Calculated properties

| formula | symmetry | case | functional | remark | result | expt. |
|---|---|---|---|---|---|---|
| C15 Mg₂La | #227 | neutral native Mg interstitial, 24-atom supercell, La-rich conditions | PBEsol | - | formation enthalpy 1.83 eV | - |
| CrSBr | - | sheet | PBE | - | a-axis length 3.547 Å; unit-cell parameter b 4.737 Å; average nearest-neighbor distance ⟨dNN⟩ 2.432 Å; height difference Δz between the highest and lowest atoms 5.657 Å; mean interatomic distance between chromium and its 6 nearest neighbouring atoms 2.442 Å | - |
| 3R-NbSe₂ | - | - | PBE+D3(BJ) | - | mean Fermi velocity ⟨vF⟩ 2.631 10⁵ m/s | - |
| TiAlSi | Pm | - | PBEsol | - | average DOS within approximately ±0.4 eV of the Fermi level 0.486 states/eV per atom; enthalpy of mixing ΔH_mix from the Cmcm end members TiSi₂ and TiAl₂ -24.56 meV/atom | - |
| Al2 N7 Sc4 Y1 | #8 | - | PBEsol | - | effective mass of electrons 0.27 mₑ | - |
| C1 N1 Ti2 | #59 | (010) slab, 8.5 Å thick film | PBEsol | - | average DOS within approximately ±0.2 eV of the Fermi level 0.212 states/eV per atom | - |
| Cd2 Cl6 Hg1 | #12 | - | PET-OMat-S+D3(BJ) (machine-learned potential) | - | VRH shear modulus G 8.28 GPa; aggregate Young's modulus Y (VRH) 21.89 GPa | - |
| Al8 As1 P4 Sb3 | #160 | neutral Sb vacancy, supercell of 32 atoms | HSE06 | - | calculated energy separation between the highest filled and lowest empty states 0.000 eV | - |
| hexagonal Pd₂Ge | - | (10-10) slab, 17.3 Å thick film | PBEsol | - | specific surface energy 1.54 J m-2 | - |
| As1 Ga5 In1 P5 | #156 | neutral Ga-on-As antisite, 48-atom cell, μi = μi(pure element) | PBE+D3(BJ) | doubtful: it includes the strain energy of another functional's geometry | formation enthalpy 1.65 eV | - |
| Mo1 Si6 W2 | #21 | - | PW91 | - | formation energy -0.29 eV atom⁻¹ | - |
| TaV3O8 | C2/m | - | CHGNet 0.3.0 (machine-learned potential) | - | compression modulus 199 GPa | - |
| Al2 Ni1 Ta1 | #119 | - | PET-OMat-S (machine-learned potential) | - | lowest optical phonon frequency at Γ (imaginary shown as negative) 130.8 1/cm | - |
| Sb2Se3 | Pnma | - | HSEsol | - | calculated minimum direct band gap 1.232 eV | smallest direct gap 1.17 eV (orthorhombic, 298 K) |
| AlB2-type YB₂ | #191 | neutral O interstitial, 24-atom supercell, Y-rich conditions | PBE | - | formation enthalpy -2.00 eV | - |
| C6 Ge5 Si1 | #157 | (10-10) slab, 4.8 Å thick film | HSE06 | - | CBM depth below vacuum 4.68 eV | - |
| Fe2 Se1 Te1 | #187 | (11-20) slab, 6.0 Å thick film | PBE | - | electron work function 4.98 eV | - |
| C54 TiSi2 | Fddd | (001) surface, 4.3 Å film | PBE | - | average DOS within approximately ±0.2 eV of the Fermi level 0.790 states/eV per atom | - |
| alpha-quartz SiO2 | P3221 | F substituting for O, 5.56% F | LDA | - | calculated largest Eg near the Fermi energy 3.188 eV; calculated energy separation between the highest filled and lowest empty states 0.000 eV | undoped SiO2 (quartz, P3121): band gap 9.0 eV (approximate) |
| Ge3Si | C2/m | (100) surface, 19.5 Å film, hydrogen-capped | HSE06@PBE | - | ionization energy 4.67 eV | - |
| Hf2 S6 Zr1 | #12 | sheet, thickness of 2 layers | PBE | - | CBM depth below vacuum 5.33 eV | - |
| ScNbSe2Te2 | - | Sn substituting for Sc in a sheet, 25% Sn | PBEsol | - | average DOS within approximately ±0.4 eV of the Fermi level 0.390 states/eV per atom | - |
| In2CO | P-6m2 | - | PBEsol | - | atomic volume 15.2 A^3/atom | - |
| Al3 As2 Ga1 Sb2 | #35 | - | PBEsol | - | mean interatomic distance between arsenic and its 4 nearest neighbouring atoms 2.500 Å | - |
| L10 AgPd | - | - | PW91 | - | atomic volume 16.4 A^3/atom | - |
| Al3 In1 O6 | #146 | - | LDA | - | calculated largest Eg near the Fermi energy 3.453 eV; calculated energy separation between the highest filled and lowest empty states 3.453 eV | - |
| GeSi2N4 | P21/m | neutral Ge vacancy, 28-atom cell, from the pure elements | PBE | - | formation enthalpy 8.72 eV | - |
| CdI2-type MgBr₂ | #164 | sheet, 1-layer-thick film | HSE06@PBE | - | calculated electronic band gap 6.03 eV | bulk MgBr2 (P-3m1): band gap 8.2 eV |
| B2 TiRu | Pm-3m | (110) surface, 10.8 Å film | r²SCAN+rVV10 | - | electron work function 4.68 eV | - |
| Pb4S2SeTe | R3m | As substituting for Se, 1 in 4 | PET-OMat-S (machine-learned potential) | - | substitution energy E_sub 1.42 eV | - |
| 2H-BaMnO₃ | #194 | - | PBEsol | - | formation energy -2.38 eV atom⁻¹ | - |
| Co1 Si1 Ti1 | #189 | - | MACE-MPA-0 (machine-learned potential) | - | atomic volume 12.9 A^3/atom | - |